First-principles data

compound & system & functional & remark & result \\
\hline
MFM capacitor at V = 0 (film: Pca21 HfO$_{2}$ (001), both electrodes: Mo (110)) & 8 cation planes thick, bcc Mo strained to fit the film, abrupt single-domain model, polarization counted from cubic fluorite, with 1/2 O removed for each outermost cation at its top interface, polarized away from the top interface, at the interface that the polarization points away from & r2SCAN+rVV10 & not checked against measurements & 2D density of O(film)···Mo(electrode) close contacts 11.5 per nm²; minimum d(O–Mo) across the interface (film O, electrode Mo) 2.12 Å; mean contact distance between the film's oxygen and the electrode's molybdenum atoms 2.21 Å; 2D density of Hf(film)···Mo(electrode) close contacts 26.7 per nm²; minimum d(Hf–Mo) across the interface (film Hf, electrode Mo) 2.78 Å; mean contact distance between the film's hafnium and the electrode's molybdenum atoms 3.32 Å \\
a shorted capacitor of polar (Pca21) ZrO2 (001) between Mo(110) electrodes & 8 cation planes thick, bcc Mo strained to fit the film, abrupt single-domain model, polarization counted from cubic fluorite, with 1 O added for each outermost cation at its top interface, polarized away from the top interface, at the interface that the polarization points away from & r2SCAN+rVV10 & not checked against measurements & 2D density of O(film)···Mo(electrode) close contacts 36.3 per nm²; minimum d(O–Mo) across the interface (film O, electrode Mo) 1.97 Å; mean contact distance between the film's oxygen and the electrode's molybdenum atoms 2.13 Å; 2D density of Zr(film)···Mo(electrode) close contacts 18.8 per nm²; minimum d(Zr–Mo) across the interface (film Zr, electrode Mo) 3.11 Å; mean contact distance between the film's zirconium and the electrode's molybdenum atoms 3.54 Å \\